First-principles data

Task: estimate the DD-PBE0 on HSE06 geometries result for calcium on the aluminum site in alpha-Al₂O₃ (No. 167) (charge 0, spin 1/2, about C1 symmetry, nucleus: Al with 6 O at 1.80 to 2.15 Å, 1.86 Å from the atom with the most spin) (remark: the isotropic part lacks core polarization).
Answer: ²⁷Al isotropic hyperfine coupling constant -26.9 MHz and axial part b of the aluminum-27 hyperfine interaction (A∥ = A_iso + 2b) 0.63 MHz